formula & space group & case & functional & remark & result \\
\hline
alpha-Al$_2$O$_3$ & R$\bar{3}$c, no. 167 & hafnium-hydrogen pair (Hf$_\text{Al}$–H$_\text{i}$), total magnetic moment 1 μB for q = +1 and 0 μB for q = 0 & DD-r2SCAN & one charge is never the lowest (negative U) & ΔQ (+1/0) 2.31 amu^½ Å; largest atomic displacement between the +1 and 0 charge states 0.23 Å \\
beta-Si$_3$N$_4$ & P6$_3$/m, no. 176 & phosphorus-phosphorus pair (P$_\text{Si}$–P$_\text{Si}$), total spin moment of 1 μB in the +1 charge state and 0 μB in the 0 charge state, with a metastable structure in the +1 charge state & HISS & it has rearranged away from the named sites; one charge is never the lowest (negative U) & ΔQ (+1/0) 2.18 amu^½ Å; largest atomic displacement between the +1 and 0 charge states 0.36 Å \\
4H-SiC & P6$_3$mc, no. 186 & magnesium-vacancy pair (Mg$_\text{Si}$–Vac$_\text{Si}$), both defects at cubic (k) sites of the Si sublattice, net magnetic moment 0 μB at q = 0 and 1 μB at q = -1, not the lowest-energy form but a metastable one at q = 0 & DD-r2SCAN & the same atoms are lower as another defect; may be a broken-symmetry spin state & ΔQ (0/-1) 0.92 amu^½ Å; largest atomic displacement between the 0 and -1 charge states 0.12 Å \\
HfZrO$_4$ & Pc, no. 7 & tungsten-hydrogen pair (W$_\text{Hf}$–H$_\text{i}$), total spin moment of 1 μB in the -2 charge state and 0 μB in the -3 charge state, with a metastable structure in the -3 charge state & HSE06 & - & ΔQ (-2/-3) 2.47 amu^½ Å; largest atomic displacement between the -2 and -3 charge states 0.14 Å \\
diamond cubic Si & Fd-3m & N on Si's site next to Se on Si's site, net spin 0 μB at charge +1 and 1 μB at charge 0 & HSE06 & depends on the cell's size & ΔQ (+1/0) 0.50 amu^½ Å; largest atomic displacement between the +1 and 0 charge states 0.03 Å \\
α-quartz SiO2 & P3221 & Zr on Si's site next to Zr on Si's site, net spin 0 μB at charge 0 and 1 μB at charge -1, in a metastable form at charge -1 & DD-r2SCAN & the same atoms are lower as another defect; the pair isn't bound at some charges & ΔQ (0/-1) 7.72 amu^½ Å; largest atomic displacement between the 0 and -1 charge states 0.65 Å \\
Si substituting for Al near the a-Al$_2$O$_3$/a-SiO$_2$ interface & - & 4.9 Å deep in the a-Al$_2$O$_3$ layer measured from interface 2, bonded to 5 O & HSE06 & one site in one model; the glass itself may hold the carrier; includes a wider rearrangement of the stack; not converged with the cell's size; this method missed its lab check; includes rebonding & ΔQ (+1/-1) 12.9 amu^½ Å \\
extra H atom at an interstitial site near the amorphous La$_2$O$_3$/amorphous SiO$_2$ interface & - & 4.2 Å inside a-SiO$_2$ from interface 1, coordinated by 1 O (q = +1) or 1 Si (q = -1) & HSE06 & one site in one model; not converged with the cell's size; its depth differs with its charge; this method missed its lab check; includes rebonding & ΔQ (+1/-1) 18.5 amu^½ Å \\
monoclinic Ga$_2$O$_3$ & - & nitrogen-vacancy pair (N$_\text{O}$–Vac$_\text{Ga}$), CN(Ga site) = 4 O at 1.84 Å on average, CN(O site) = 3 Ga at 1.87 Å on average, total moment 2 μ_B in the 0 charge state and 1 μ_B in the -1 charge state & r2SCAN & one charge is never the lowest (negative U) & ΔQ (0/-1) 4.17 amu^½ Å; largest atomic displacement between the 0 and -1 charge states 0.37 Å \\
monoclinic HfO2 & P21/c & Al on Hf's site next to a vacancy of O, on the O site with 3 Hf neighbours at a mean 2.08 Å, net spin 1 μB at charge 0 and 0 μB at charge -1, in a metastable form at charge -1 & DD-r2SCAN & - & ΔQ (0/-1) 3.07 amu^½ Å; largest atomic displacement between the 0 and -1 charge states 0.17 Å \\
wurtzite AlN & P63mc & Al on N's site, net spin 1 μB at charge +3 and 0 μB at charge +2, in a metastable form at charge +2 & r2SCAN & one charge is never the lowest (negative U) & ΔQ (+3/+2) 1.75 amu^½ Å; largest atomic displacement between the +3 and +2 charge states 0.17 Å \\
interstitial N near the interface of amorphous HfO2 on amorphous InGaZn4O7 & - & 0.6 Å into the amorphous HfO2 from interface 2, bonded to 3 O at charge +5, bonded to 1 Hf + 1 In + 1 O + 1 Zn at charge -1 & HSE06 & one site in one model; includes a wider rearrangement of the stack; the defect moves or rebonds away from this site; not converged with the cell's size; its depth differs with its charge; this method missed its lab check; includes rebonding & ΔQ (+2/-1) 23.3 amu^½ Å \\
wurtzite GaN & - & boron-calcium pair (B$_\text{Ga}$–Ca$_\text{Ga}$), total magnetic moment 2 μB for q = +1 and 1 μB for q = 0 & HISS & the same atoms are lower as another defect & ΔQ (+1/0) 1.99 amu^½ Å; largest atomic displacement between the +1 and 0 charge states 0.14 Å \\
an O vacancy near the interface of GeO2 on Ge(111) & - & 4.7 Å into the amorphous GeO2 from interface 1, at a site bonded to 2 Ge & HSE06 & one site in one model; one charge is only metastable; this method missed its lab check; includes rebonding & ΔQ (+2/+1) 14.7 amu^½ Å \\
cassiterite (SnO$_2$) & - & sulfur replacing oxygen (S$_\text{O}$), total magnetic moment 1 μB for q = +1 and 0 μB for q = 0 & r2SCAN & one charge is never the lowest (negative U) & ΔQ (+1/0) 3.14 amu^½ Å; largest atomic displacement between the +1 and 0 charge states 0.36 Å \\
cubic diamond (C) & - & boron–vacancy pair (B$_\text{C}$–Vac$_\text{C}$), total magnetic moment 1 μB for q = -2 and 0 μB for q = -3 & HSE06 & the pair isn't bound at some charges; an unsure charge correction & ΔQ (-2/-3) 0.68 amu^½ Å; largest atomic displacement between the -2 and -3 charge states 0.14 Å \\
sinoite (Si$_2$N$_2$O) & - & phosphorus replacing silicon (P$_\text{Si}$), total magnetic moment 0 μB for q = -1 and 1 μB for q = -2 & HISS & it has rearranged away from the named sites; one charge is never the lowest (negative U) & ΔQ (-1/-2) 4.79 amu^½ Å; largest atomic displacement between the -1 and -2 charge states 0.63 Å \\
extra O atom at an interstitial site near the amorphous HfO$_2$/amorphous InGa$_3$Zn$_2$O$_8$ interface & - & 1.1 Å into amorphous InGa$_3$Zn$_2$O$_8$ from interface 1, bonded to 1 Hf + 1 O at charge +2 and to 1 Ga + 1 Hf + 1 In at charge -2 & HSE06 & one site in one model; a metastable level; the glass itself may hold the carrier; includes a wider rearrangement of the stack; not converged with the cell's size; this method missed its lab check; includes rebonding & ΔQ (0/-1) 25.5 amu^½ Å \\
zircon (ZrSiO$_4$) & - & nitrogen replacing oxygen (N$_\text{O}$), total magnetic moment 1 μB for q = 0 and 0 μB for q = -1 & HISS & - & ΔQ (0/-1) 2.14 amu^½ Å; largest atomic displacement between the 0 and -1 charge states 0.15 Å \\
zinc blende ZnS & - & sulfur vacancy defect (Vac$_\text{S}$), total magnetic moment 1 μB for q = -1 and 0 μB for q = -2 & DD-r2SCAN & - & ΔQ (-1/-2) 3.70 amu^½ Å; largest atomic displacement between the -1 and -2 charge states 0.21 Å \\
rutile (TiO$_2$) & - & nickel replacing titanium (Ni$_\text{Ti}$), total magnetic moment 1 μB for q = -1 and 2 μB for q = -2 & HSE06 & depends on the cell's size & ΔQ (-1/-2) 2.70 amu^½ Å; largest atomic displacement between the -1 and -2 charge states 0.15 Å \\
bixbyite In2O3 & Ia-3 & Se on O's site, net spin 1 μB at charge +3 and 0 μB at charge +2, in a metastable form at charge +3 & HISS & it has rearranged away from the named sites; one charge is never the lowest (negative U) & ΔQ (+3/+2) 2.94 amu^½ Å; largest atomic displacement between the +3 and +2 charge states 0.17 Å \\
InGaZnO$_4$ & P2/m, no. 10 & aluminum-lithium pair (Al$_\text{Ga}$–Li$_\text{Zn}$), ordered cations, spin moment of 2 μB in the +1 charge state and 1 μB in the 0 charge state & HSE06 & the pair isn't bound at some charges & ΔQ (+1/0) 2.70 amu^½ Å; largest atomic displacement between the +1 and 0 charge states 0.15 Å \\
N_Si near the SiO$_2$/Si(001) interface & - & 1.5 Å into the Si from interface 2, at a site bonded to 2 O + 2 Si & HSE06 & one site in one model; one charge is only metastable; a nearby site is lower; a lower state of another sort isn't counted; includes a wider rearrangement of the stack; its rebonding leaves an atom further out short of a bond; this method missed its lab check; includes rebonding & ΔQ (-1/-3) 13.9 amu^½ Å \\